Simulation summary

At the HSE06 level, Ce replacing Ta (Ce(Ta)) in orthorhombic tritantalum pentanitride (Wyckoff 4c, CN = 6 (N), d_avg = 2.08 Å) (remark: this charge state isn't settled) shows a distance from the Ce atom to its nearest neighbour, N (charge +3) of 2.25 Å, a displacement of the Ce atom from the lattice site (charge +3) of 0.27 Å, a distance from the Ce atom to its nearest neighbour, N (charge +2) of 2.25 Å, a displacement of the Ce atom from the lattice site (charge +2) of 0.25 Å, a distance from the Ce atom to its nearest neighbour, N (charge -1) of 2.16 Å and a displacement of the Ce atom from the lattice site (charge -1) of 0.07 Å.